First-principles data

According to r²SCAN, zinc oxide [P6₃mc] (hexagonal wurtzite, uniaxial [21̄1̄0] tension superimposed on a constant hydrostatic tensile preload of 2 GPa, other stresses relaxed, stress and strain zeroed after preloading) has a lowest normal-mode frequency of a small supercell at tensile strain ε = 17.5% (centre-of-mass translations omitted, negative for an unstable mode) of 2.06 THz. At the rev-vdW-DF2 level, the elementary step Pt(CH₂CHCH₂)₂* → Pt(CH₂CHCH₂)(CH₂CHCH)* + H* on the I-precovered (5.7 per nm²) Si-terminated PtSi(011) surface, axes b < a < c (periodic surface cell of 1.58 square nanometres) (remark: this method missed its lab check on clean surfaces' barriers; the surface itself rearranges; the layer rearranges into a higher form than its reference, and a lower one may exist; an adsorbed state may be short-lived; only an estimate, as no saddle converged) shows an Ea from the adsorbed reactant of 1.04 eV. According to RPBE//rev-vdW-DF2, the dissociation step Zn(C₂H₅)₂(ad) → Zn(C₂H₅)(ad) + C₂H₅(ad) on Mo(110) precovered with 3.6 × 10¹⁴ C₂H₅/cm² (periodic surface cell of 1.12 square nanometres) (remark: the layer rearranges into a higher form than its reference, and a lower one may exist; the top lies below the separated reactants or products) has an ETS − E(gas-phase reactant) of 0.26 eV and a transition-state energy relative to that on the clean surface, both referenced to the gas phase of 0.79 eV. At the transition-state theory on HSE06-D3(BJ)//r2SCAN+rVV10 level, the reaction SiH2(g) + H* → SiH3* (insertion in a surface bond) at a surface N atom on H-covered GaN(000-1) (H on three top atoms in four, 1.05 nm² cell) (remark: not checked against measurements) shows a log₁₀ of the first-order rate constant for reaction from the adsorbed state, in s⁻¹, at 700 °C of -1.7, a log₁₀ of the first-order rate constant for reaction from the adsorbed state, in s⁻¹, at 900 °C of 1.0 and a log₁₀ of the first-order rate constant for reaction from the adsorbed state, in s⁻¹, at 1100 °C of 3.0. According to RPBE, N migration along the Σ5 (310)[001] symmetric tilt grain boundary in fcc Rh (remark: the same calculation in r2SCAN missed its lab check) has a substitutional N energy relative to the most stable N site there of 1.41 eV. According to r2SCAN+rVV10, pyridine adsorbed on bare α-Al2O3(1-102) (undissociated, 0.82 molecules/nm²) has a net Bader charge of the adsorbate of 0.01 e and an adsorbate-induced shift of the vacuum level of -1.14 eV. At the r2SCAN ΔSCF on r2SCAN+rVV10 geometries level, a surface O atom (bonded to 4 Hf; 2.8 Å below the adsorbate-free surface's top heavy atom) beside reacted SiH(NMe2)3 (split into C4H13N2Si (on Hf and O) and C2H6N (on Hf)) on bare m-HfO₂(001) surface (surface concentration Γ = 0.95 nm⁻²) (remark: its lab check passed, but had no case like this; the surface is metastable, as it has a lower form; other products may be lower) shows a binding energy Eb of the oxygen 1s level with respect to the vacuum level of the surface without adsorbates (calibrated to one measured line) of 536.10 eV, a XPS chemical shift of O 1s from the substrate component of 0.05 eV, an O 1s CLS in the initial-state approximation, relative to the substrate peak of 0.06 eV and a relaxation contribution to the O 1s chemical shift with respect to the substrate peak of -0.01 eV. According to GGA-PBEsol, indium arsenide [F4̄3m] (shear plane (111), shear direction [112̄], isotropic tension held at 2 GPa, remaining stresses relaxed, with the hydrostatically expanded crystal as the stress and strain reference) has a shear stress (true) at 21% applied shear strain of 2.97 GPa, a shear stress (true) at 24.5% applied shear strain of 3.20 GPa, a shear stress (true) at 28% applied shear strain of 3.38 GPa, a shear stress (true) at 31.5% applied shear strain of 3.48 GPa, a shear stress (true) at 35% applied shear strain of 3.49 GPa and a shear stress (true) at 38.5% applied shear strain of 3.41 GPa. At the HSE level, tetragonal Hf₀.₇₅Zr₀.₂₅O₂:Si (P42/nmc, Si at 6.25% of cations) (unstressed, disorder represented by a single Hf₂₃Zr₇Si₂O₆₄ quasirandom cell) (remark: not checked against measurements; the tetragonal cell is distorted, and is tetragonal only on average; the cell is held, and may deform if free) shows a mean optical dielectric constant of 4.42. At the r2SCAN+rVV10 level, rock salt Zn0.67Mg0.33O with La on 4.17% of the cation sites and compensating vacancies on 2.08% of the cation sites (stress-free, one quasi-random Zn29Mg16La2O48 cell) (remark: this method missed its lab check) shows an energy relative to the wurtzite phase of 36.4 meV per formula unit. According to r2SCAN+rVV10, a 4-atom Re cluster on Cu(111) (lowest form found, unreacted with the surface) (remark: this method missed its lab check) has an Eb = [n E_adatom/slab − E_cluster/slab − (n − 1) E_slab]/n of 2.25 eV, an E_(N−1) + E1 − EN (adsorbed clusters and isolated adatom) of 3.54 eV, an energy per atom relative to the bulk metal of 2.58 eV, a per-atom atomisation energy of the adsorbed cluster into gas-phase atoms, leaving the clean slab of 5.38 eV and a ΔE of fission into supported clusters of size 2 and 2 of 4.17 eV. According to HSE, the Ga–Au complex (Ga_{Si}–Au_{Si}) in c-silicon (charge +1, spin 1/2, about Cs symmetry, nucleus: Si with 3 Si at 2.34 to 2.37 Å and 1 Ga at 2.39 Å, 6.12 Å from the atom with the most spin) (remark: the isotropic part lacks core polarization) has a smallest-magnitude principal value of the ²⁹Si hyperfine tensor of -9.26 MHz, an intermediate-magnitude principal value of the ²⁹Si hyperfine tensor of -9.26 MHz and a silicon-29 hyperfine interaction along the principal axis of strongest coupling of -23.9 MHz. At the rev-vdW-DF2 level, CH₂C(CH₂)NCCH₂ on the Co/Si-terminated (110) surface of CoSi₂ shows a minimum adsorbate–surface C–Co distance of 2.13 Å, a minimum adsorbate–surface C–Si distance of 1.89 Å, a minimum adsorbate–surface N–Si distance of 1.86 Å, a longest intra-adsorbate C-C bond length of 1.50 Å and a d_max(C-N) within the adsorbate of 1.43 Å. At the collision-limit rate theory on ωB97M-V//ωB97X-D3(BJ) level, the vapor-phase protolysis ZnCl₂ + CH₃CH(CH₃)OH -> Zn(CH₃CH(CH₃)O)Cl + HCl (remark: this method missed its lab check on rates; no saddle was found, and the real rate may be far lower) shows a log10 rate constant (upper bound, cm3 molecule-1 s-1, 100 °C, high-P limit) of -22.0, a log10 rate constant (upper bound, cm3 molecule-1 s-1, 200 °C, high-P limit) of -19.4, a log10 rate constant (upper bound, cm3 molecule-1 s-1, 300 °C, high-P limit) of -17.8 and a log10 rate constant (upper bound, cm3 molecule-1 s-1, 400 °C, high-P limit) of -16.6. At the r2SCAN molecular dynamics level, a knocked-on antimony atom in gallium antimonide [F4̄3m] (PKA bonded to 4 Ga, 144-atom supercell, T = 0 K, recoil about 3° off [100] and 52° from the direction to a bonded neighbor, impact parameter 2.0 Å with the Ga atom 4.7 Å ahead, single trajectory at a PKA energy of 13.1 eV) shows a kinetic energy of the primary knock-on atom at 864.98 fs of 0.51 eV, a kinetic energy of the primary knock-on atom at 1292.48 fs of 0.22 eV and a kinetic energy of the primary knock-on atom at 1937.48 fs of 0.08 eV. At the harmonic transition-state theory on rev-vdW-DF2 level, SiH₃I* → SiH₂I* + H* on the Ni/Si-terminated NiSi(010) surface (lattice parameters b < a < c) (remark: this method missed its lab check on barriers; it probably has a faster way to split) shows a log10 of the forward rate coefficient in s⁻¹ at 200 °C of 12.8, a log10 of the forward rate coefficient in s⁻¹ at 300 °C of 12.9, a log10 of the forward rate coefficient in s⁻¹ at 400 °C of 12.9, a log₁₀(k_−1/s⁻¹), reverse step, per site with θ = 1 for each reacting adsorbate, T = 300 °C of 8.4 and a common logarithm of the reaction probability per molecule striking the surface from the gas at 300 °C of 0.0.